SrMgZnN2 [P3], gap: HSE06, wavelength: 193, period: 100, width: 27, height: 150; Meep, on r2SCAN with the gap of HSE06; WGP extinction ratio at 193 nm: 39.5 dB; wire-grid transmittance T at λ = 193 nm: 36 %
hexagonal Ba3Ta6Si4O26 [P-62m, hexagonal]; Meep, on r2SCAN with the gap of HSE06; WGP extinction ratio at 193 nm: 28.2 dB; wire-grid transmittance T at λ = 193 nm: 30 %